Calculated properties

- CrCo4 (I4/m), (001) surface, 3.4 Å film: DFT-HSE06 (remark: doubtful: the cells may be in different spin or electronic states, so their differences needn't come from the stated change) near-Fermi-level density of states (DOS, window half-width ≈ 0.2 eV) 0.260 states/eV per atom, electron spin polarization in an energy window around EF -1.57 %, largest on-site spin moment 3.933 μB
- L12 FePd3(3 1 1) (No. 221), 5.8 Å thick layer: DFT-HSE06 (remark: doubtful: the cells may be in different spin or electronic states, so their differences needn't come from the stated change) near-Fermi-level density of states (DOS, window half-width ≈ 0.2 eV) 0.378 states/eV per atom, electron spin polarization in an energy window around EF -34.20 %, largest on-site spin moment 3.886 μB
- BaInP, (100) slab, thickness ≈ 8 Å, indices referred to the ordered cell: DFT-HSE06 (remark: doubtful) near-Fermi-level density of states (DOS, window half-width ≈ 0.2 eV) 0.234 states/eV per atom
- Cr2AlB2 MAB phase(1 0 0), 5.8 Å thick layer: r²SCAN+rVV10 near-Fermi-level density of states (DOS, window half-width ≈ 0.2 eV) 0.334 states/eV per atom, electron spin polarization in an energy window around EF 71.63 %, largest on-site spin moment 2.557 μB
- Ti5MnRh4(1 1 0) (No. 123), 4.2 Å thick layer: DFT-r2SCAN (remark: doubtful) near-Fermi-level density of states (DOS, window half-width ≈ 0.2 eV) 0.898 states/eV per atom
- YAgCu (No. 107): OFR2 near-Fermi-level density of states (DOS, window half-width ≈ 0.2 eV) 0.418 states/eV per atom, average vF 5.640 10⁵ m/s
- AgCu2Al4(1 0 0) (No. 107), 6.9 Å thick layer: DFT-HSE06 (remark: doubtful: the cell's symmetry or starting geometry may have kept it from a lower structure) near-Fermi-level density of states (DOS, window half-width ≈ 0.2 eV) 0.284 states/eV per atom
- Ta4NbC4 (I4/m), (001) surface, 8.9 Å film: rMS-RPBEl (remark: doubtful) near-Fermi-level density of states (DOS, window half-width ≈ 0.2 eV) 0.399 states/eV per atom
- Y3Pd2Al (P4/mmm), (101) surface, 9.9 Å film: DFT-PBEsol near-Fermi-level density of states (DOS, window half-width ≈ 0.2 eV) 0.581 states/eV per atom
- BaNi2Ge (P63/mmc): DFT (LDA) near-Fermi-level density of states (DOS, window half-width ≈ 0.2 eV) 0.814 states/eV per atom
- La2PdAl6, (10-10) film, about 10 Å thick (on the ordered crystal's own axes), with In for the outermost Al: vdW-DF-cx near-Fermi-level density of states (DOS, window half-width ≈ 0.2 eV) 0.485 states/eV per atom
- Hf4C3(11-20) (No. 166), 8.2 Å thick layer: DFT-r2SCAN near-Fermi-level density of states (DOS, window half-width ≈ 0.2 eV) 0.416 states/eV per atom
- PdCo2NiGe2 (P3m1): optB86b-vdW near-Fermi-level density of states (DOS, window half-width ≈ 0.2 eV) 0.719 states/eV per atom, electron spin polarization in an energy window around EF -15.43 %, largest on-site spin moment 0.183 μB
- Co4CuGa5(1 1 0) (No. 123), 6.0 Å thick layer: DFT-PBEsol near-Fermi-level density of states (DOS, window half-width ≈ 0.2 eV) 0.786 states/eV per atom, electron spin polarization in an energy window around EF -16.75 %, largest on-site spin moment 0.313 μB
- BaCa2Mg(1 1 0) (No. 123), 5.5 Å thick layer: MS-PBEl near-Fermi-level density of states (DOS, window half-width ≈ 0.2 eV) 1.308 states/eV per atom
- NbRuNiAl (F-43m), (110) surface, 10.7 Å film: DFT-r2SCAN near-Fermi-level density of states (DOS, window half-width ≈ 0.2 eV) 0.814 states/eV per atom
- Co3Ga2Ge2 (Immm), (100) surface, 7.8 Å film: DFT-PBEsol near-Fermi-level density of states (DOS, window half-width ≈ 0.2 eV) 0.764 states/eV per atom
- dihafnium sulfide(11-20) (No. 164), 5.1 Å thick layer: DFT-r2SCAN near-Fermi-level density of states (DOS, window half-width ≈ 0.2 eV) 0.937 states/eV per atom
- LaNiSb (P63/mmc), (11-20) surface, 10.9 Å film: DFT-PBEsol near-Fermi-level density of states (DOS, window half-width ≈ 0.2 eV) 0.294 states/eV per atom
- Ca2Rh6B(1 1 1) (No. 225), 9.3 Å thick layer: r²SCAN+rVV10 near-Fermi-level density of states (DOS, window half-width ≈ 0.2 eV) 0.663 states/eV per atom
- Mg7Sn (No. 139): BEEF-vdW near-Fermi-level density of states (DOS, window half-width ≈ 0.2 eV) 0.373 states/eV per atom
- TaNb3Mo (No. 2): DFT-r2SCAN near-Fermi-level density of states (DOS, window half-width ≈ 0.2 eV) 1.103 states/eV per atom
- HfTa4Nb5(1 0 1) (No. 123), 6.4 Å thick layer: DFT-r2SCAN near-Fermi-level density of states (DOS, window half-width ≈ 0.2 eV) 1.173 states/eV per atom
- MoRh3Zn2(1 1 0) (No. 123), 8.0 Å thick layer: optB88-vdW near-Fermi-level density of states (DOS, window half-width ≈ 0.2 eV) 0.643 states/eV per atom
- Ba2Pt6AlP(11-20) (No. 166), 6.5 Å thick layer: WC near-Fermi-level density of states (DOS, window half-width ≈ 0.2 eV) 0.644 states/eV per atom
- Cu5Al4 (I4/mmm), (110) surface, 5.6 Å film: DFT-HSE06 (remark: doubtful) near-Fermi-level density of states (DOS, window half-width ≈ 0.2 eV) 0.282 states/eV per atom
- ScZrNi2(1 1 0) (No. 225), 6.7 Å thick layer: DFT-PBEsol near-Fermi-level density of states (DOS, window half-width ≈ 0.2 eV) 0.795 states/eV per atom
- beta-diniobium carbide(10-10), 15.6 Å thick layer: DFT-HSE06 near-Fermi-level density of states (DOS, window half-width ≈ 0.2 eV) 0.358 states/eV per atom
- LuAuIn(10-10) (No. 189), 20.0 Å thick layer: DFT-PBEsol near-Fermi-level density of states (DOS, window half-width ≈ 0.2 eV) 0.407 states/eV per atom
- Ba2Pt2In (No. 15): r²SCAN+D3(BJ)-ATM near-Fermi-level density of states (DOS, window half-width ≈ 0.2 eV) 0.372 states/eV per atom
- Cr4ZnC2P (P-6m2): DFT-HSE06 near-Fermi-level density of states (DOS, window half-width ≈ 0.2 eV) 0.418 states/eV per atom
- HfTiSi, (101) slab, thickness t ≈ 10 Å (ordered-cell indices), Zr substitution at the outermost Ti sites: DFT-HSE06 near-Fermi-level density of states (DOS, window half-width ≈ 0.2 eV) 0.650 states/eV per atom